Calculated properties

ωB97X-D3(BJ) predicts that the saddle point of the gas-phase protolysis reaction WOF$_4$ + (CH$_3$)$_3$CNH$_2$ → WO((CH$_3$)$_3$CNH)F$_3$ + HF (on the singlet potential energy surface) has a modulus of the imaginary frequency ω‡ of 199 cm-1 and a Hirshfeld fragment charge (first reactant) of -0.18 e.